DFT-LDA run on tetragonal Al4PAs3 [P-4m2] (remark: doubtful: it includes the strain energy of another functional's geometry) finished: ΔH_f = -0.52 eV/atom
r2SCAN meta-GGA run on tetragonal K2CdSnO4 [I-4] finished: electron effective mass m* = 0.39 m_0